Compound  Symmetry  System  Functional  Volume [Å³ per atom]
Co7Pd6Pt  P4/mmm  at 4 GPa  PBEsol  12.5